First-principles data

Measurements on the interface of Si with Si0.5Ge0.5 find a valence band offset of 360 meV (Si0.5Ge0.5's edge is the higher, film, strained, on unstrained Si (y = 0), error 60 meV, in situ x-ray photoemission) and a conduction band offset of 130 meV (Si0.5Ge0.5's edge is the higher, film, strained, on Si0.75Ge0.25 buffer, error 60 meV, in situ x-ray photoemission).
Task: estimate the r2SCAN+rVV10 with dielectric-dependent hybrid r2SCAN band edges result for a SiGe(110)/silicon(110) junction, coincidence cell 2 (remark: this method missed its lab check).
Answer: valence offset (film less substrate) 0.38 eV and conduction offset (film less substrate) 0.28 eV

Task: estimate the r2SCAN+rVV10 with HSE06 band edges result for an InGaO3(0001)/bismuth oxyselenide (112) junction.
Answer: valence offset (film less substrate) -1.96 eV